Simulation summary

| compound | symmetry | case | method | remark | result |
|---|---|---|---|---|---|
| TiN(111):O (full layer at next-N sites) with H on 1 in 3 O | - | band of the antisymmetric C-H stretch of CH3 bonded to Si (6 modes per cell) at the reacting site after the step O-H* + SiMe3(NMe2) → O-SiMe3* + HNMe2, slab model with a cell area of 0.9 nm² | r²SCAN+rVV10 | not checked against measurements; an idealized termination; the product may have lower forms | I_IR per cell (E ⊥ surface) 6.0 km/mol |
| tetragonal (P42/nmc) ZrO2 with Ga on 9.38% of the cation sites and V on 9.38% of the cation sites | - | stress-free, one quasi-random Zr26Ga3V3O64 cell | r²SCAN+rVV10 | not checked against measurements; the tetragonal cell is distorted, and is tetragonal only on average | Hill average of the bulk modulus, K_H 150 GPa; isotropic aggregate shear modulus, (G_V + G_R)/2 52 GPa |
| Cu2O (cuprous oxide) | #224 | interstitial potassium diffusion, path: the lowest for long-range travel, charge +1 | DFT (r2SCAN) | a rival form or path lies close; it may have changed its form; not checked against measurements | lowest migration barrier over all orientations under -2% biaxial strain in the (001) plane 0.272 eV |
| zinc blende gallium arsenide | - | magnesium on the gallium site adjacent to tellurium on the arsenic site, charge 0, atom: As with 3 Ga at 2.42 to 2.43 Å and 1 Mg at 2.51 Å, 2.5 Å from the defect | r²SCAN ΔSCF | such values missed their lab check; one k-point can split like atoms by about 0.3 eV | As 3d core-electron binding energy shift (ΔCEBE) relative to the pristine lattice -0.44 eV; As 3d BE shift due to initial-state effects, relative to the perfect lattice -0.53 eV; final-state term of the As 3d CLS (referenced to the defect-free bulk) 0.09 eV |
| SiOCH3/ZrSi2(021) (c < a < b setting, Si-terminated) | - | - | rev-vdW-DF2 | - | adsorbate net charge from Bader charge analysis -0.16 e; adsorption-induced work function change at a coverage of one adsorbate per 0.92 nm² -0.45 eV; largest harmonic frequency of the adsorbed species 3024 cm^-1 |
| bare Rh(111) surface | - | I atom (bonded to H, and to 3 Rh of the surface) of intact adsorbed HI, surface coverage 1.01 nm⁻² | r²SCAN on r²SCAN+rVV10 geometries | at best metastable, as a reacted form is lower | atoms-in-molecules (AIM) charge on I in the ground state 0.28 e; Bader charge on core-ionised I, counting the hole's positive charge 0.29 e; increase in the adsorbate's Bader electron population with the core hole (an overestimate of the charge transfer) 0.93 |
| gaseous SeEtF | - | name: ethylfluoroselenium | binary-encounter-Bethe (BEB) theory on G0W0 levels//ωB97X-D3(BJ) | this method missed its lab check | maximum total electron-impact ionization cross section 11.0 Å² |
| amorphous Ga-Zn oxide (Ga:Zn = 1:2) | - | Zn atom (bonded to 4 O; 2.73 Å from the defect) at an O vacancy (charge +2; the missing O was bonded to 3 Zn; nearest metals Zn at 2.1 Å, Zn at 2.7 Å, Zn at 2.7 Å, Ga at 3.2 Å and Zn at 3.3 Å) | HSE06 on r²SCAN geometries | such values missed their lab check; a learned potential made the glass; includes a lasting rearrangement of the glass; the sign means little, as η is near 1 | C_Q(⁶⁷Zn) -32.0 MHz |
| ScAl7N8 | #8 | cadmium on the aluminum site, ordered alloy, Wyckoff position 2a, coordinated by 4 N at an average distance of 1.91 Å | DD-RSH-CAM | this method missed its lab check | trap level E_t − E_v (0/−) 1.41 eV; trap depth E_c − E_t (0/−) 4.59 eV |
| polar orthorhombic (Pca21) ZrO2 with Sr on 6.25% of the cation sites and compensating vacancies on 3.12% of the O sites | - | (111) film at -2% biaxial strain, one quasi-random Zr30Sr2O62 cell, uniform polarization reversal with oxygen crossing the cation planes, through Pbcm | r²SCAN+rVV10 | this method missed its lab check; real films switch at far lower fields | homogeneous-switching coercive field from the path's steepest slope, forward 13.1 MV/cm; ideal coercive field from the steepest point of the switching energy profile, backward 15.4 MV/cm |
| gaseous ZrF4(OMe2) | - | name: (dimethyl ether)tetrafluorozirconium | G0W0@ωB97X-D3(BJ)//ωB97X-D3(BJ) | not checked against measurements | ionization energy of occupied level 1, counted from the highest, degenerate levels grouped 12.1 eV; ionization energy of occupied level 2, counted from the highest, degenerate levels grouped 13.8 eV; ionization energy of occupied level 3, counted from the highest, degenerate levels grouped 14.1 eV; ionization energy of occupied level 4, counted from the highest, degenerate levels grouped 14.4 eV; ionization energy of occupied level 5, counted from the highest, degenerate levels grouped 14.8 eV; ionization energy of occupied level 6, counted from the highest, degenerate levels grouped 15.2 eV |
| Si(111) surface with each topmost Si atom bonded to one H atom | - | etch step (*Si)GeH2Cl + H2O(g) → *SiH + GeH2Cl(OH)(g) (H2O breaking the last Ge-Si back bond), lateral cell size: 1.15 nm² | HSE06-D3(BJ)//r²SCAN+rVV10 | its k-points omit Γ, so the gap may be too wide | theoretical electronic band gap of the thin slab prior to the step, with surface states included 1.85 eV; vacuum-referenced highest occupied eigenvalue of the slab prior to the step -5.58 eV; slab conduction band minimum (CBM) including surface states, relative to vacuum, before reaction -3.72 eV; theoretical E_gap (thin slab, incl. surface states, TS) 1.85 eV; theoretical gap between the highest occupied and lowest unoccupied levels of the thin slab, surface states included, after the step and loss of any gaseous product 1.85 eV; E_HOMO of the reacted slab (E_vac = 0, any gas product removed) -5.27 eV |
| OH-terminated amorphous InGaZnO4 (6.9 OH nm⁻²) | - | band of the bend of OH bonded to two Zn (the lower in wavenumber of 2 such; one mode per cell) at the reacting site before the step O-SiH3* + H2O → O-SiH2(OH)* + H2 (earlier: SiH3(NiPr2) binds at O-H and loses NiPr2 as HNiPr2), slab model with a cell area of 1.2 nm² | DFT (PBEsol) | not checked against measurements; one small patch, and a learned potential made the glass; rough, from few k-points | sum of the two in-plane components of the infrared intensity per cell 70 km/mol |
| a-InGaO (In:Ga = 1:2) | - | O atom (neighbours Ga at 1.91 Å (which has 5 O), Ga at 2.00 Å (5 O), In at 2.10 Å (5 O)), non-defective cell, melt-quench realization 3, spectrum broadened by 1 eV, photon energies calibrated using the experimental ZnO peak | LAK with a full core hole on r²SCAN geometries | such values missed their lab check; a learned potential made the glass | leading-edge position of the O K-edge XAS at σ_abs = 0.25 Mb 531.73 eV; center of mass of the O K-edge XAS spectrum between 528 and 548 eV 538.80 eV; E_peak (O K-edge XAS, peak 1 of 5) 533.3 eV; energy position of oxygen K-edge XANES peak 2 of 5 534.9 eV; oxygen K-edge NEXAFS peak position (3rd peak out of 5) 538.0 eV; O K-edge XAS peak position (4th of 5 peaks) 540.9 eV |
| a single Co adatom on Mo(110) with Au in a quarter of its top layer | - | - | transition-state theory on PBEsol with r²SCAN+rVV10's prefactor | not checked against measurements; functionals disagree on its spin; the added element's arrangement is assumed | single-path hopping rate in the most favourable direction at 25 °C 8e-07 s⁻¹; single-path hopping rate in the most favourable direction at 100 °C 0.0043 s⁻¹; single-path hopping rate in the most favourable direction at 250 °C 77 s⁻¹; single-path hopping rate in the most favourable direction at 400 °C 17000 s⁻¹ |
| amorphous In2O3 | - | In atom (bonded to 5 O; 2.87 Å from the defect) at interstitial H (charge +1; as a hydroxyl; nearest metals In at 2.6 Å, In at 2.7 Å, In at 2.8 Å, In at 2.9 Å and In at 2.9 Å) | LAK on r²SCAN geometries | such values missed their lab check, which had only other elements; a learned potential made the glass | ¹¹⁵In nuclear quadrupole coupling constant (C_Q) 342 MHz |
| a-InGaO (In:Ga = 1:5) | - | O atom (bonded to 1 In and 2 Ga; 2.96 Å from the defect) at interstitial H (charge -1; as a hydroxyl; nearest metals Ga at 2.2 Å, Ga at 2.3 Å, In at 2.7 Å, Ga at 3.3 Å and Ga at 3.6 Å) | DFT (r2SCAN) | such values missed their lab check; a learned potential made the glass; the structure isn't a minimum in HSE06; it may ionize in a larger cell; metals trap two of the electrons, and in HSE06 such forms are almost never as stable as charge +1 | ¹⁷O NMR quadrupolar coupling parameter C_Q 5.59 MHz; EFG asymmetry parameter η 0.47 |
| alpha-Ga2O3 | R-3c | Fe on Ga's site, charge +2, 3 unpaired electrons, no free-carrier scattering, averaged over directions | HSE06 (partly with r²SCAN force constants) + T-matrix and Boltzmann transport | the same calculation in r2SCAN missed its lab check on dopants that give free carriers; the defect's scattering is probably a little low; leaves out scattering by the defect's spin or reorientation | κ_L at room temperature with 1 × 10¹⁷ defects/cm³ 14.7 W m⁻¹ K⁻¹; phonon thermal conductivity at room temperature and a defect density of 1 × 10¹⁸ cm⁻³ 14.7 W m⁻¹ K⁻¹; phonon contribution to the thermal conductivity at room temperature with 1 × 10¹⁹ defects per cm³ 14.5 W m⁻¹ K⁻¹; κ_L at room temperature with 1 × 10²⁰ defects/cm³ 13.3 W m⁻¹ K⁻¹; phonon heat conductivity for 1 × 10²¹ defects per cubic centimeter at room temperature 8.81 W m⁻¹ K⁻¹ |
| breaking of the Si-N bond by OH⁻(aq) in SiN_x modeled as the cluster Si(OH)3-NHSiH3 | - | without additional explicit water molecules, etchant 1 mol L⁻¹, associative route | PBE0-D3(BJ)/SMD//B3LYP-D4 | this method missed its lab check; with so few waters the separated reactants lie too high, so the etchant seems too reactive | ΔG(separated reactants → reactant complex) at 25 °C -54.8 kJ mol⁻¹; Gibbs free energy of the first transition state (Si-O bond formation) relative to the separated reactants at 25 °C 6.3 kJ mol⁻¹; Gibbs free energy change for forming the intermediate adduct from the separated reactants at 25 °C -33.4 kJ mol⁻¹; ΔG_TS2 (Si-N breaking + H transfer, T = 25 °C, relative to the free reactants) 16.8 kJ mol⁻¹; Gibbs energy ΔG of the post-reactive complex relative to the reactants at infinite separation (25 °C) -62.3 kJ mol⁻¹ |
| theta-alumina | #12 | magnesium on the aluminum site adjacent to silicon on the aluminum site, charge -1, spin 1/2, on the Al site with 4 O at a mean 1.77 Å and the Al site with 6 O at a mean 1.93 Å, about C1 symmetry, nucleus: Al with 4 O at 1.77 to 1.82 Å, 2.56 Å from the atom with the most spin | DD-PBE0 on HSE06 geometries | this charge is never the stable one; the isotropic part lacks core polarization | isotropic hyperfine parameter a for ²⁷Al 129 MHz; axial part b of the aluminum-27 hyperfine interaction (A∥ = A_iso + 2b) 14.7 MHz |
| gaseous Al(NEt2)2 | - | name: bis(diethylamido)aluminium | binary-encounter-Bethe (BEB) theory on G0W0 levels//ωB97X-D3(BJ) | not checked against measurements | electron-impact ionisation rate coefficient for Maxwellian electrons at kT = 2 eV 1.4e-15 m³/s; electron-impact ionisation rate coefficient for Maxwellian electrons at kT = 3 eV 8.9e-15 m³/s; electron-impact ionisation rate coefficient for Maxwellian electrons at kT = 5 eV 5e-14 m³/s; electron-impact ionisation rate coefficient for Maxwellian electrons at kT = 10 eV 2.4e-13 m³/s |
| wurtzite AlN | P63mc | Li on Al's site next to Ti on Al's site, charge +1, spin 1, about C1 symmetry, nucleus: N with 3 Al at 1.89 to 1.92 Å and 1 Li at 2.16 Å, with the most spin | r²SCAN on HSE06 geometries | the ground state is unsure | ¹⁴N quadrupole coupling constant e²qQ/h 5.17 MHz; atomic spin population (Voronoi partitioning) 0.697 electrons |
| single-silanol-terminated (101) surface of α-cristobalite SiO2 with a hydroxyl density of 4.9 nm⁻² | - | etch step (*O)SiF3 + HCl(g) + H2O(g) → *OH + H2O(g) + SiClF3(g) (HCl breaking the last Si-O back bond, with H2O as the proton's relay; once the site has reacted with 2 HF), lateral cell size: 1.63 nm² | HSE06-D3(BJ)//r²SCAN+rVV10 | not checked against measurements; a proton is already shared or passed in the adsorbed state | E_coads (both molecules before reaction, negative when bound) -1.11 eV |
| cubic gallium phosphide | - | niobium on the gallium site, charge +1, spin 1/2, about D2d symmetry, nucleus: P with 4 Ga at 2.35 to 2.36 Å, 4.55 Å from the atom with the most spin, mean of 4 alike | hybrid DFT (HSE06) | the isotropic part lacks core polarization | isotropic ³¹P hyperfine coupling constant -1.29 MHz; ³¹P anisotropic hyperfine coupling constant b (A∥ = a + 2b) 0.95 MHz |